- gaseous GeI2, name: diiodogermylene: ωB97X-D3(BJ) vibrational zero-point energy 0.037 eV